B3LYP-D4/C-PCM with no outer waters gives [Au(CH3N5)2(OH)2]⁺ in aqueous solution (square planar, singlet, ligand bound by 2 ring N, protonated at ring N ×2; ligand, in any protonation state: 5-aminotetrazolate) an O–H distance for the bond involving the most positive hydrogen atom of 0.972 angstrom, a ZPE correction of 418.5 kJ mol⁻¹ and a gold coordination number (CN) of 4.
B3LYP-D4/C-PCM with no outer waters predicts that the dication [Ir(CH3N5)(OH)(H2O)4]²⁺ in water (octahedral, singlet, ligand bound by 1 ring N, protonated at ring N; ligand, in any protonation state: 5-aminotetrazolate) has an O–H distance for the bond involving the most positive hydrogen atom of 0.975 angstrom, a ZPE correction of 482.9 kJ mol⁻¹ and an iridium coordination number (CN) of 6.
B3LYP-D4/C-PCM with no outer waters predicts that aqueous [Ba(H2O)9]²⁺ (tricapped trigonal prismatic, singlet) has an O–H distance for the bond involving the most positive hydrogen atom of 0.969 angstrom, a ZPE correction of 541.3 kJ mol⁻¹, a harmonic wavenumber of the Ba–ligand breathing mode (symmetric stretch) of 205 cm-1 and a barium coordination number (CN) of 9.
B3LYP-D4/C-PCM with no outer waters predicts that aqueous-phase [La(HO2)2(OH)(H2O)3] (roughly dodecahedral, singlet, ligand bound by 2 O and 2 OH, protonated at coordinated O ×2; ligand, in any protonation state: peroxide) has an O–H distance for the bond involving the most positive hydrogen atom of 0.971 angstrom, a ZPE correction of 298.2 kJ mol⁻¹ and a lanthanum coordination number (CN) of 8.
B3LYP-D4/C-PCM with no outer waters predicts that [Ru(C2O4)(OH)(H2O)3]⁻ in aqueous solution (octahedral, singlet, ligand bound by 2 carboxyl O; ligand, in any protonation state: oxalate) has an O–H distance for the bond involving the most positive hydrogen atom of 0.971 angstrom, a ZPE correction of 296.7 kJ mol⁻¹ and a ruthenium coordination number (CN) of 6.
B3LYP-D4/C-PCM with no outer waters gives aqueous [TeOCl(OH)2(H2O)]⁻ (distorted square pyramidal, singlet) an O–H distance for the bond involving the most positive hydrogen atom of 0.971 angstrom, a ZPE correction of 137.1 kJ mol⁻¹ and a tellurium coordination number (CN) of 5.